Y2MgGeO6 (P2_1/c, No. 14), (010) face
functional: r2SCAN meta-GGA
surface energy per unit area: 1.47 J/m2